DFT results

Formula	Symmetry	Case	Functional	Remark	Top optical phonon [cm⁻¹]
orthorhombic Si2GeSn	Pmm2, #25	(001) in-plane biaxial strain of +4.5%	PET-OMAD-S (machine-learned potential)	without LO-TO splitting	413
triclinic KAuSe2O8	P-1, #2	-	MACE-MPA-0 (machine-learned potential)	without LO-TO splitting	875
hexagonal Hf6AlGaP	P-6, #174	-	MACE-MPA-0 (machine-learned potential)	without LO-TO splitting	280
rhombohedral CuGaSi2O6	R3, #146	-	DFT-PBEsol	without LO-TO splitting	760